Computed values

* Al₃PdIr₂Sc₃ (space group #189): r2SCAN meta-GGA density 7.60 g/cm3, energy relative to competing phases 81 meV/atom, cohesive energy of the solid 5.52 eV per atom, Fermi-level density of states 0.61 per eV per atom
* ErCl₃ (space group #193): vdW-DF3-opt2 density 3.91 g/cm3, energy relative to competing phases 80 meV/atom; vs measured: ErCl3 (monoclinic, C2/m): density 3.77 g/cm³ (298 K, X-ray density)
* MgBaTe₂ (space group #140): DFT (PBE) density 5.13 g/cm3, energy relative to competing phases 68 meV/atom, cohesive energy of the solid 3.34 eV per atom
* Al₂CoY (space group #63): r2SCAN meta-GGA density 4.75 g/cm3, energy relative to competing phases 15 meV/atom, cohesive energy of the solid 4.50 eV per atom, Fermi-level density of states 0.74 per eV per atom
* AlPdY (space group #62): r2SCAN meta-GGA density 6.21 g/cm3, energy relative to competing phases -51 meV/atom, cohesive energy of the solid 4.85 eV per atom, Fermi-level density of states 0.44 per eV per atom
* spinel Cr₂CdS₄ (space group #227): r2SCAN meta-GGA density 4.21 g/cm3, energy relative to competing phases -38 meV/atom, cohesive energy of the solid 3.85 eV per atom; vs measured: density 4.23 g/cm³ (spinel, experimental density)
* NaK₄As₂ (space group #166): r²SCAN+rVV10 density 1.93 g/cm3, energy relative to competing phases 149 meV/atom, cohesive energy of the solid 1.93 eV per atom, Fermi-level density of states 1.33 per eV per atom
* RbKLi2O2 (space group P4/nmm): r2SCAN meta-GGA density 3.30 g/cm3, energy relative to competing phases 26 meV/atom, cohesive energy of the solid 3.26 eV per atom